Computed values

| formula | space group | case | theory | net spin on all the Co atoms [electrons] | net spin on all the Hf atoms [electrons] | net spin on all the O atoms [electrons] | net spin on all the Zr atoms [electrons] |
|---|---|---|---|---|---|---|---|
| HfZrO₄ (HZO) | Pc | cobalt at the hafnium position (CoHf), polar orthorhombic phase, Hf/Zr in alternating (001) planes, q = -1, S = 2, approx. C1 symmetry | r²SCAN on HSE06 geometries | 3.06 | 0.01 | 0.91 | 0.02 |